| Formula | Space group | Functional | Result |
|---|---|---|---|
| SrAu6Ge | R-3m | r²SCAN | Fermi-level DOS including spin-orbit effects 0.36 per eV per atom |
| NaMnBr3 | R-3 | r²SCAN+U+rVV10 | theoretical E_g 4.12 eV |
| antiperovskite Mn3IrN | Pm-3m | r²SCAN | real dielectric function ε_1(633 nm) 4.9; imaginary part of the dielectric function at 633 nm 23 |
| Li3YSc2Se6 | C2/m | r²SCAN + SOC | depth of the split-off band below the valence-band maximum 0.42 eV; valence-band spin-splitting energy 0.00 meV; linear-in-k valence-band spin-splitting parameter 0.00 eV Å; CB spin splitting 0.00 meV; spin-splitting coefficient α for conduction electrons 0.00 eV Å |
| Tl3CeSb2S6 | C2/m | r²SCAN+rVV10 | 6s-projected electron count per Tl site in the occupied bands 1.9; Tl 6s-band center vs. E_F (occupied states) -5.50 eV; 6p-projected electron count per Tl site in the occupied bands 0.9; 5d-projected electron count per Ce site in the occupied bands 1.8; 4f-projected electron count per Ce site in the occupied bands 1.2; Ce 4f-band center vs. E_F (occupied states) -0.39 eV |
| Ca5Ag2Au | I4/mcm | r²SCAN | interband imaginary permittivity ε″ at 3 eV 2.9; interband imaginary permittivity ε″ at 5 eV 3.7 |
| BaPdO(AsO4) | C2/c | r²SCAN | stiffness matrix element C46 -6.6 GPa |
| In3PO4 | P63 | r²SCAN | conduction-band effective mass parallel to the ab plane 0.75 m_0; electron mass parallel to the c-axis 0.30 m_0 |
| K2PbO3 | Cmc21 | r²SCAN | m_h* along c 4.5 m_0; hole effective mass along the b axis 39 m_0 |
| Ni3Pt4Sb | I4/mmm | r²SCAN | unscreened Drude ħω_p 4.51 eV; minimum principal-axis bare plasma energy ħω_p,min 4.32 eV; localized surface plasmon resonance quality factor −ε_1/ε_2 at 633 nm 0.21; solar absorptance of an opaque sample 36 %; light transmittance τ_v of a 10 nm layer 18 %; width of the hyperbolic frequency range 0.00 eV |
| Ac(OH)2Br | P21/m | r²SCAN | average QTAIM atomic volume of Ac 21.8 Å³; average QTAIM atomic volume of O 15.0 Å³; average QTAIM atomic volume of H 2.8 Å³; average QTAIM atomic volume of Br 35.4 Å³ |
| pyrite-type copper diselenide | - | r²SCAN | electric field gradient V_zz at Cu 0.54 ×10²¹ V/m²; η of the EFG at Cu 0.00; unsigned quadrupole coupling constant (QCC) of Cu 2.87 MHz; highest zero-field quadrupole resonance frequency of the Cu nuclei 1.43 MHz; electric field gradient V_zz at Se 37.7 ×10²¹ V/m²; η of the EFG at Se 0.00 |